First-principles data

1. SrCd2As2 (space group P-3m1), point defect La_Sr, sublattice concentration 1/6: r²SCAN lattice parameter along the a axis 4.517 Å, c-axis length 7.349 Å, mean distance between the dopant and its 6 nearest neighbours 3.138 Å, relative change in mean atomic volume 0.105 %
2. 4H-SiC (space group P63mc), point defect B_C (site 1 of 2), sublattice concentration 1/16: GGA-PBE lattice parameter along the a axis 3.102 Å, c-axis length 10.22 Å, mean distance between the dopant and its 4 nearest neighbours 1.956 Å, relative change in mean atomic volume 1.391 %
3. In6N5P (space group P3m1): GGA-PBEsol lattice parameter along the a axis 3.614 Å, c-axis length 17.89 Å
4. W (space group Im-3m), Nb substituting for W, 1 in 32: GGA-PBEsol lattice parameter along the a axis 3.159 Å, mean distance between the dopant and its 8 nearest neighbours 2.748 Å, relative change in mean atomic volume 0.310 %